First-principles data

Crystal & Case & Theory & Hirshfeld spin population of the ethoxide ligand \\
\hline
gaseous GaH2(OEt)⁻ & doublet, anion of: ethoxodihydridogallium & ωB97X-D3(BJ) & 0.09 \\